Computed values

RPBE at r²SCAN's lattice predicts that an Al-for-Zn substitution in zinc-blende ZnTe (charge +1, Td symmetry) has an average Al–Te bond length (4 bonds of the defect Al, 64-site supercell, single k-point) of 2.642 Å.